Simulation summary

We ran LAK on r2SCAN geometries on an In atom (neighbours O at 2.08, 2.10, 2.13, 2.23 and 2.25 Å; nearest metal Ga at 3.21 Å; 2.32 Å from the defect) at an O vacancy (charge +1; the missing O was bonded to 3 In; nearest metals In at 1.8 Å, In at 2.3 Å, In at 2.4 Å, Ga at 2.9 Å and Ga at 3.5 Å) in amorphous InGaZnO4 quenched at 3 K/ps (remark: a learned potential made the glass; it may ionize in a larger cell; this form is never the stable one in HSE06) and found that its net s spin on the atom (in its PAW sphere) is 0.009 electrons, its net p spin on the atom (in its PAW sphere) is 0.003 electrons and its net d spin on the atom (in its PAW sphere) is 0.004 electrons.